First-principles data

Within MACE-MPA-0 (machine-learned potential), La$_{4}$Zn$_{4}$Al$_{3}$In (space group Pm) is found to have an E$_{f}$ of -0.44 eV per atom.
NiAg8 (space group I4/mmm) was studied in BEEF-vdW, where its electronic DOS in a window of about ±0.2 eV centered on the Fermi energy equals 0.328 states/eV per atom.
A thin film exposing the (10$\bar{1}$0) face of triiron aluminide (~9 Å slab cut parallel to {10-10} of the hexagonal parent structure, with Ni occupying the outermost Fe sites) was studied in DFT-PBEsol, where its avg. NN distance r$_{NN}$ equals 2.453 angstrom, its z$_{max}$ − z$_{min}$ of the atomic positions equals 7.458 angstrom and its first-neighbor distance from a substitutional site to the film's host atoms equals 2.397 angstrom.
the WFePt$_{2}$(100) surface (space group I4/mmm) (3.8 Å thick film) was studied in DFT-PBEsol, where its avg. NN distance r$_{NN}$ equals 2.534 angstrom, its film thickness measured between the outermost atomic centers equals 1.956 angstrom and its minimum nearest-neighbour distance equals 2.454 angstrom.
The point defect Fe$_{Co}$ in HCoOCl (space group P6$_{3}$mc) (25% Fe doping) was studied in M05-2X, where its net spin magnetization integrated over the cell equals 13 Bohr magnetons and its largest single-site spin moment (m$_{max}$) equals 3.759 Bohr magnetons.
A (10-10) film of CaMgAu2 (about 9 Å thick (on the ordered crystal's own axes), with Cu for the outermost Au) was studied in DFT (r2SCAN), where its theoretical energy band gap equals 0.00 eV.
Within hybrid DFT (HSE06), the SnGe$_{4}$C(010) surface (space group Cm) (3.8 Å thick film) is found to have an electron affinity (EA) of 3.83 eV.
Within AM05, the point defect Zn$_{Co}$ in TaRuCoPt (space group Pmmm) (substitution level 1/8) is found to have an electronic DOS in a window of about ±0.4 eV centered on the Fermi energy of 0.741 states/eV per atom.
the CaPtSn(10$\bar{1}$0) surface (space group P$\bar{6}$2m) (19.1 Å thick film) was studied in AM05 (remark: doubtful: it includes the strain energy of another functional's geometry), where its specific surface energy equals 1.09 J m-2.
N substituting for O (next to 2 Ge and 1 Hf) in HfSnGe2O8 (space group Cmmm) (1 in 32) was studied in r2SCAN+D3(BJ)-ATM, where its theoretical widest band gap in the vicinity of the Fermi level equals 2.093 eV and its theoretical energy gap between occupied and unoccupied states equals 2.093 eV.
The point defect V$_{Zr}^{0}$ in HfZr$_{3}$N (space group Pm$\bar{3}$m) (40-atom host supercell, chemical potentials taken from the elemental phases) was studied in DFT-PBEsol (remark: doubtful), where its E$_{f}$ equals 4.02 eV.
Within DFT-PBEsol, the point defect Nb$_{U}$ in UNi$_{2}$Ge$_{2}$ (space group I4/mmm) (substitution level 1/6) is found to have a lattice constant a of 3.944 angstrom, a c of 9.731 angstrom, a ⟨d⟩ from the doped site to its 16 NNs of 3.062 angstrom and a relative change in volume per atom of -1.689 %.
Within DFT (r2SCAN), the point defect Hf$_{Ti}$ in ZrTiSe$_{3}$Te (space group P3m1) (substitution level 1/4) (remark: doubtful: it includes the strain energy of another functional's geometry) is found to have a substitutional energy of -0.55 eV.
CaZnIn$_{2}$N$_{2}$ (space group Imma) was studied in AM05 (remark: doubtful), where its electronic DOS in a window of about ±0.4 eV centered on the Fermi energy equals 0.131 states/eV per atom.
Within optPBE-vdW, the CoGa$_{2}$(010) surface (space group Fddd) (8.7 Å thick film) (remark: doubtful: it includes the strain energy of another functional's geometry) is found to have a specific surface energy of 1.22 J m-2.
the silver indium selenide(100) surface (space group Pna2$_{1}$) (7.3 Å thick film) was studied in DFT (r2SCAN), where its specific surface energy equals 0.31 J m-2.
The point defect Bi$_{Zr}$ in magnesium hexafluorozirconate (space group Fm$\bar{3}$m) (substitution level 1/4) was studied in mBEEF (remark: doubtful: it includes the strain energy of another functional's geometry), where its substitutional energy equals 9.95 eV.
Within DFT-PBEsol, K$_{5}$LiSb$_{2}$ (space group R$\bar{3}$m) is found to have a lattice constant a of 5.921 angstrom, a c of 29.02 angstrom, a density of 2.521 g/cc, an avg. NN distance r$_{NN}$ of 3.224 angstrom and an average distance from Sb to the nearest atom of 2.631 angstrom.
The point defect Fe$_{W}$ in WAl$_{5}$ (space group P6$_{3}$22) (substitution level 1/6) was studied in DFT (r2SCAN), where its lattice constant a equals 4.851 angstrom, its c equals 8.798 angstrom, its ⟨d⟩ from the doped site to its 12 NNs equals 2.737 angstrom and its relative change in volume per atom equals -1.122 %.
the CoSb2-type rhodium diphosphide(100) surface (10.6 Å thick film) was studied in optB88-vdW, where its electron affinity (EA) equals 5.32 eV.
Within hybrid DFT (HSE06), the point defect Hf$_{Ta}$ (site 1 of 2) in Ta$_{2}$WMoC$_{4}$ (space group P3m1) (substitution level 1/8) is found to have a substitutional energy of 0.79 eV.
Within DFT (LDA), the (010) surface of HfZr3N2 (space group Amm2) (11.4 Å film) is found to have an electronic DOS in a window of about ±0.2 eV centered on the Fermi energy of 0.724 states/eV per atom.
Within DFT-PBEsol, the point defect Ge$_{Ti}^{0}$ in TiNi$_{6}$Ge (space group P4/mmm) (32-atom host supercell, chemical potentials taken from the elemental phases) is found to have an E$_{f}$ of 0.86 eV.
Within rVV10, NiV2F12 (space group P-1) is found to have a V/N of 12.4 Å³ per atom.
the La$_{2}$Mn$_{2}$CGe$_{2}$(010) surface (space group C2/m) (6.1 Å thick film) was studied in DFT-PBEsol, where its electron work function equals 3.58 eV.
The point defect Ta$_{Ru}^{0}$ in TaRu$_{3}$ (space group P6$_{3}$/mmc) (supercell size: 24 atoms) was studied in hybrid DFT (HSE06), where its electronic DOS in a window of about ±0.4 eV centered on the Fermi energy equals 0.733 states/eV per atom.
The (100) surface of ZrNiGe (space group P4/nmm) (13.3 Å film) was studied in vdW-DF3-opt2, where its electronic DOS in a window of about ±0.2 eV centered on the Fermi energy equals 0.761 states/eV per atom.
Within DD-RSH-CAM, Zr2SiGeO8 (space group I-4m2) is found to have a theoretical energy band gap of 8.01 eV.
The point defect Sc$_{W}$ in triclinic copper tungstate (substitution level 1/4) was studied in hybrid DFT (HSE06) (remark: not the ground state; doubtful: two programs disagree under PBEsol), where its net spin magnetization integrated over the cell equals 3 Bohr magnetons.
A two-dimensional (2D) nanosheet of Sb₂OSSe (space group C2/m) (layer number N = 1) was studied in HISS+SOC, where its electron affinity (EA) equals 3.24 eV.
the GeSiC(010) surface (space group Cm) (5.0 Å thick film) was studied in DFT (r2SCAN), where its electronic DOS in a window of about ±0.2 eV centered on the Fermi energy equals 0.349 states/eV per atom.
Zr$_{4}$Pd$_{2}$Bi$_{3}$Sb$_{3}$ (space group Fmm2) was studied in DFT (r2SCAN), where its electronic DOS in a window of about ±0.4 eV centered on the Fermi energy equals 0.526 states/eV per atom.